DFT results

According to r2SCAN+SOC, n-type carriers in monoclinic HfTi2Ni4As4 in Pm (remark: The undoped crystal's own electrons and holes change the coefficient by 10 μV/K or more up to 10²¹ per cm³ at 300 K, up to 10²¹ at 600 K and up to 10²¹ at 900 K, and the second set's often at heavier doping and lower temperature too. Those values hang on the overlap, and on giving electrons and holes the same relaxation time. r2SCAN can close a real gap. HSE06 gives these bands no gap) has a highest power factor over relaxation time (300 K) of 4.0 ×10¹⁰ W/(m K² s), a highest power factor over relaxation time (600 K) of 3.0 ×10¹⁰ W/(m K² s) and a highest power factor over relaxation time (900 K) of 1.3 ×10¹⁰ W/(m K² s).
At the HSE06+SOC level, n-type carriers in monoclinic BeGeAsP in Cc shows a highest power factor over relaxation time (with a coefficient of at least 100 microvolt per K, 300 K) of 5.3 ×10¹⁰ W/(m K² s) and a highest power factor over relaxation time (with a coefficient of at least 100 microvolt per K, 600 K) of 22 ×10¹⁰ W/(m K² s).
At the HSE06+SOC level, holes in CuHg2AlSe4 in I-4 shows a highest power factor over relaxation time (with a coefficient of at least 100 microvolt per K, 300 K) of 8.6 ×10¹⁰ W/(m K² s).
According to HSE06+SOC, n-type carriers in orthorhombic Ba2MgBi2 in Ibam has a highest power factor over relaxation time (300 K) of 7.4 ×10¹⁰ W/(m K² s), a highest power factor over relaxation time (600 K) of 24 ×10¹⁰ W/(m K² s) and a highest power factor over relaxation time (900 K) of 44 ×10¹⁰ W/(m K² s).